DFT results

formula  symmetry  functional  volume [Å³/atom]
K<sub>2</sub>PdH<sub>6</sub>  Fm-3m  PET-OMAD-S (machine-learned potential)  14.7